First-principles data

compound  space group  system  functional  remark  result
Ti5Si3  P63/mcm  Co migration by the vacancy mechanism, on Ti's site, paired with a vacancy of Ti, rich limits set by the pure elements or spontaneous vacancies, ignoring other compounds  optB86b-vdW on r2SCAN geometries  the same calculation in r2SCAN missed its lab check; diffusion in real samples may be far faster  activation energy of diffusion with equilibrium vacancies, Ti-rich 5.29 eV; activation energy of diffusion with equilibrium vacancies, Si-rich 4.05 eV
model SiOCH: methylated a-SiO₂, 2.8 Si-CH₃ nm⁻², 1.4 OH nm⁻²  -  reaction BuCHCH2 → C6H12(CH3)* (in which the surface's Si-C bond parts, with what it took from the surface in brackets; BuCHCH2 = 1-hexene), 1.45 nm² supercell  HSE06-D3(BJ)//r2SCAN+rVV10  r2SCAN+rVV10 missed its lab check on barriers; one patch of a glass that a learned potential made; the slab may have a lower form  activation energy from the adsorbed state 3.78 eV; transition-state energy relative to the separated reactants 3.01 eV
the aqueous cleavage of the Ge-O bond of Ge(OH)3-OGe(OH)3 (a cluster model of GeO2) by OH⁻  -  3 further explicit waters, etchant at 1 mol/L, associative path  ωB97M-V/C-PCM//B3LYP-D4  this method missed its lab check; the change with temperature is unreliable  log10 of the Eyring rate constant per bond (s⁻¹) at 80 °C and 1 M etchant 6.6
Ru(0001)/a-Al₂O₃/Ru(0001)  -  Al atom (bonded to 5 O at 1.80 to 1.91 Å; 3.9 Å into the amorphous Al2O3 from the electrode's outer plane) in a stack  DFT (r2SCAN)  one small model of the interface; the stack has a lower, rebuilt form  net atomic charge of Al from Bader analysis of the ground state 2.59 e; number of electrons gained by the core-ionized atom in bands within ~1 eV of EF 0.00
Zr₅Sn₃Se  P6₃/mcm, no. 193  r2SCAN-optimized geometry  PBEsol + Boltzmann transport with a constant mean free path  not checked against measurements  orbital MR (B ⊥ I, Bλ = 100 T nm, three-axis average) 2.6 %; orbital MR (B ⊥ I, Bλ = 1000 T nm, three-axis average) 59 %; orbital Δρ/ρ (B ∥ I, three-axis average, Bℓ = 100 T nm) 1.2 %; orbital Δρ/ρ (B ∥ I, three-axis average, Bℓ = 1000 T nm) 23 %
Y-doped anatase TiO₂ with 1 Y on the Ti sublattice and 1 H at interstitial sites per 16 f.u.  -  lowest-energy configuration found, zero stress, space group Pm  DFT (PBEsol)  not checked against measurements  lowest non-acoustic phonon frequency at the gamma point (49-atom cell, LO-TO splitting omitted) 57 cm^-1; ω_max(Γ) (optical modes, 49-atom cell, no LO-TO splitting) 3434 cm^-1
LaF₃(0001) slab  -  ligand transfer F* + SiCl4 → Cl* + SiFCl3, which hands Cl to a top La atom (originally bonded to 9 F; already with 2 Cl in place of as many F), 1.33 nm² surface cell  transition-state theory on ωB97M-V//r2SCAN+rVV10  r2SCAN+rVV10 missed its lab check on barriers; a higher saddle may lie on the way; other bonds change too  log10 of the gas-surface reaction rate per open site in s⁻¹ at 1 Torr and 150 °C, gas phase as the initial state 0.8; log10 of the gas-surface reaction rate per open site in s⁻¹ at 1 Torr and 250 °C, gas phase as the initial state 0.9; log10 of the gas-surface reaction rate per open site in s⁻¹ at 1 Torr and 350 °C, gas phase as the initial state 0.9; log10 k (k in s⁻¹) at 150 °C, starting from the adsorbed state 4.6; log10 k (k in s⁻¹) at 250 °C, starting from the adsorbed state 6.0; log10 k (k in s⁻¹) at 350 °C, starting from the adsorbed state 6.9
4H-SiC(0001):H (one H on every first-layer Si)  -  surface Si atom (bonded to 3 C, and to O of the adsorbate; level with the adsorbate-free surface's top heavy atom) beside reacted atomic O (turned into OH (with H from the slab, on Si)), 1.02 nm⁻² coverage  HSE06 ΔSCF on r2SCAN+rVV10 geometries  other products may be lower  Si 2p3/2 XPS binding energy referred to the vacuum level of the surface before adsorption and calibrated to a single measured peak 106.03 eV; Si 2p3/2 core-level shift with respect to the substrate line 0.39 eV
amorphous InGaZnO₄ generated with a cooling rate of 3 K/ps  -  Ga atom (neighbours O at 1.81, 1.83, 1.86 and 1.97 Å; nearest metal Zn at 2.87 Å), no defects, quench #2  r2SCAN ΔSCF  not checked against measurements; a learned potential made the glass  core-electron binding energy shift ΔCEBE of Ga 2p from the Ga mean in the defect-free film -0.14 eV
bare Ru(0001) surface  -  surface Ru atom (bonded to 9 Ru, and to Mo of the adsorbate; 0.1 Å above the adsorbate-free surface's top heavy atom) beside the adsorbed product of the step MoO2Cl2 → MoOCl2* + O*, 0.99 nm⁻² coverage  RPBE ΔSCF on r2SCAN+rVV10 geometries  its lab check passed, but had no case like this; the product may have lower forms  Ru 3d5/2 core-level binding energy (CLBE, Fermi-level reference, aligned to one measured peak) 279.86 eV; Ru 3d5/2 core-level shift with respect to the substrate line -0.13 eV
otherwise chlorine-covered silicon (001)-(2×1) surface  -  reaction GeH2(g) → GeH2* (addition to dangling bonds; the Ge atom bridges the two sites) at the two atoms of one dimer (bare Ge and bare Ge), 2.36 nm² surface cell  ωB97M-V//r2SCAN+rVV10 with a CCSD(T) cluster correction  not checked against measurements  overall reaction energy, from the separated reactants to the product -2.83 eV
wurtzite ZnO  -  oxygen divacancy (V_O–V_O), charge +1, spin 1/2, about C1 symmetry, nucleus: Zn with 3 O at 1.93 to 1.94 Å, 3.35 Å from the atom with the most spin  DD-PBE0 on HSE06 geometries  this charge is never the stable one  quadrupole coupling constant of ⁶⁷Zn 44.6 MHz; N↑ − N↓ in the atom's Voronoi cell 0.158 electrons
aqueous conversion of [B(O2)(OH)3]²⁻ (tetrahedral, singlet, ligand bound by 1 O) to [BO(O2)(OH)]²⁻ (trigonal planar, singlet, ligand bound by 1 O)  -  balanced by liquid water; ligand, in any protonation state: peroxide  LC-ωPBE-D3(BJ)/SMD//B3LYP-D4 with no outer waters  not checked against measurements  standard Gibbs free energy change at 25 °C -0.4 kJ/mol
ZrO2  P42/nmc  Ge on Zr's site  DD-RSH-CAM  this charge state isn't settled  Ge–O nearest-neighbour bond length for charge -2 2.24 Å; magnitude of the Ge displacement from its lattice site for defect charge -2 0.01 Å
CuAu-ordered GaAlAs₂  -  substitutional Co on the Al site (Co_Al), ordered alloy  DD-RSH-CAM  may be too deep; less sure for a partly filled d or f shell; this method missed its lab check  (0/-) acceptor level above the valence band 0.27 eV; (0/-) acceptor level below the conduction band 1.77 eV
(111) face of germanium capped with chlorine atoms  -  reaction SiH4(g) + Cl* → H* + SiH3Cl(g) (exchange with a surface group; the two bonds swap partners) at a surface Ge atom, 1.25 nm² surface cell  r2SCAN+rVV10  not checked against measurements  activation barrier relative to the adsorbed state 1.75 eV; transition-state energy relative to the separated reactants 1.61 eV; reverse barrier from the adsorbed products 2.08 eV; overall kinetic barrier for reaction and desorption (largest cumulative climb between any state and a later one) 1.75 eV